First-principles data

Within PET-OMat-S (machine-learned potential), Ta4Pt3 (P6/mmm) (remark: without LO-TO splitting) is found to have a maximum zone-center phonon frequency (no LO-TO splitting) of 271 1/cm.
B2Al3P2As3 (R3m) was studied in PET-MAD-S 1.6 (machine-learned potential) (remark: without LO-TO splitting), where its maximum zone-center phonon frequency (no LO-TO splitting) equals 728 1/cm.
Within MACE-MPA-0 (machine-learned potential), CuHg2InTe4 (Cm) (remark: without LO-TO splitting) is found to have a maximum zone-center phonon frequency (no LO-TO splitting) of 153 1/cm.
cubic IrMgMnZr (#216) was studied in PET-OMat-S (machine-learned potential) (remark: without LO-TO splitting), where its maximum zone-center phonon frequency (no LO-TO splitting) equals 287 1/cm.